We ran r²SCAN+U on CdF4H10Ni12O16 in C2/m and found that its mean surface energy of the equilibrium shape is 0.50 J/m², its share of the equilibrium shape on its main form of face is 34 %, its flatness of the equilibrium shape is 1.22, its elongation of the equilibrium shape is 2.65 and its formation energy of a 5 nm particle is -1.308 eV per atom.
We ran r2SCAN on B4Li in P2/m (remark: with most of the surface rearranged) and found that its mean surface energy of the equilibrium shape is 1.87 J/m², its share of the equilibrium shape on its main form of face is 25 %, its flatness of the equilibrium shape is 1.05, its elongation of the equilibrium shape is 1.07, its sphericity of the equilibrium shape is 0.94 and its formation energy of a 5 nm particle is -0.050 eV per atom.
We ran r²SCAN+rVV10 on As3Hf2Na2S2Sc in I4/mmm (face: (0 0 1)) and found that its mean surface energy of the equilibrium shape is 0.51 J/m², its share of the equilibrium shape on its main form of face is 49 %, its flatness of the equilibrium shape is 2.16, its elongation of the equilibrium shape is 1, its sphericity of the equilibrium shape is 0.78 and its formation energy of a 5 nm particle is -1.257 eV per atom.
When BaCu2O4 in P4/mnc is calculated with r2SCAN, the mean surface energy of the equilibrium shape is 0.53 J/m², the share of the equilibrium shape on its main form of face is 84 %, the flatness of the equilibrium shape is 1, the elongation of the equilibrium shape is 3.23 and the formation energy of a 5 nm particle is -1.304 eV per atom.
We ran r2SCAN on B8CsF32LiMg3 in P-3 and found that its mean surface energy of the equilibrium shape is 0.13 J/m², its share of the equilibrium shape on its main form of face is 54 %, its flatness of the equilibrium shape is 2.55, its elongation of the equilibrium shape is 1, its sphericity of the equilibrium shape is 0.78 and its formation energy of a 5 nm particle is -3.249 eV per atom.
When In3O20Re5Tl2 in C2/c is calculated with r2SCAN, the mean surface energy of the equilibrium shape is 0.12 J/m², the share of the equilibrium shape on its main form of face is 28 %, the flatness of the equilibrium shape is 1.04, the elongation of the equilibrium shape is 1.12, the sphericity of the equilibrium shape is 0.93 and the formation energy of a 5 nm particle is -1.594 eV per atom.
When AuBi5Pt3Te3 in P3m1 is calculated with r²SCAN+D4, the mean surface energy of the equilibrium shape is 0.61 J/m², the share of the equilibrium shape on its main form of face is 27 %, the flatness of the equilibrium shape is 1.75, the elongation of the equilibrium shape is 1, the sphericity of the equilibrium shape is 0.91 and the formation energy of a 5 nm particle is -0.136 eV per atom.
We ran r2SCAN on AsHfSi in P4/nmm and found that its mean surface energy of the equilibrium shape is 1.19 J/m², its share of the equilibrium shape on its main form of face is 35 %, its flatness of the equilibrium shape is 1.59, its elongation of the equilibrium shape is 1, its sphericity of the equilibrium shape is 0.90 and its formation energy of a 5 nm particle is -0.570 eV per atom.
We ran r2SCAN on KOSc2Te2 in P4/mmm and found that its mean surface energy of the equilibrium shape is 0.42 J/m², its share of the equilibrium shape on its main form of face is 47 %, its flatness of the equilibrium shape is 2.41, its elongation of the equilibrium shape is 1, its sphericity of the equilibrium shape is 0.82 and its formation energy of a 5 nm particle is -1.923 eV per atom.
When Hf8PS4Se3Si8 in P4mm is calculated with r2SCAN, the mean surface energy of the equilibrium shape is 0.71 J/m², the share of the equilibrium shape on its main form of face is 65 %, the flatness of the equilibrium shape is 4.05, the elongation of the equilibrium shape is 1, the sphericity of the equilibrium shape is 0.68 and the formation energy of a 5 nm particle is -1.013 eV per atom.
We ran r2SCAN on AsO4Ta in P21/c and found that its mean surface energy of the equilibrium shape is 0.29 J/m², its share of the equilibrium shape on its main form of face is 61 %, its flatness of the equilibrium shape is 2.9, its elongation of the equilibrium shape is 1.44, its sphericity of the equilibrium shape is 0.68 and its formation energy of a 5 nm particle is -2.256 eV per atom.
We ran r2SCAN on Ac2O2Te in I4/mmm and found that its mean surface energy of the equilibrium shape is 0.70 J/m², its share of the equilibrium shape on its main form of face is 74 %, its flatness of the equilibrium shape is 1.36, its elongation of the equilibrium shape is 1, its sphericity of the equilibrium shape is 0.89 and its formation energy of a 5 nm particle is -3.138 eV per atom.
We ran r2SCAN on CaN7 in C2/m (remark: with most of the surface rearranged) and found that its mean surface energy of the equilibrium shape is 0.15 J/m², its share of the equilibrium shape on its main form of face is 42 %, its flatness of the equilibrium shape is 1.56, its elongation of the equilibrium shape is 1.21 and its formation energy of a 5 nm particle is -0.151 eV per atom.
We ran r2SCAN on Ba3O9W2 in R-3c and found that its mean surface energy of the equilibrium shape is 0.49 J/m², its share of the equilibrium shape on its main form of face is 73 %, its flatness of the equilibrium shape is 1.45, its elongation of the equilibrium shape is 1, its sphericity of the equilibrium shape is 0.87 and its formation energy of a 5 nm particle is -2.855 eV per atom.
When InLa2Ni2 in Cmmm is calculated with r2SCAN, the mean surface energy of the equilibrium shape is 0.94 J/m², the share of the equilibrium shape on its main form of face is 30 %, the flatness of the equilibrium shape is 1.03, the elongation of the equilibrium shape is 1.07, the sphericity of the equilibrium shape is 0.94 and the formation energy of a 5 nm particle is -0.279 eV per atom.
When Li2CdTiO4 in I-42m (face: (0 0 1)) is calculated with r2SCAN, the mean surface energy of the equilibrium shape is 1.04 J/m², the share of the equilibrium shape on its main form of face is 46 %, the flatness of the equilibrium shape is 1.26, the elongation of the equilibrium shape is 1, the sphericity of the equilibrium shape is 0.93 and the formation energy of a 5 nm particle is -2.320 eV per atom.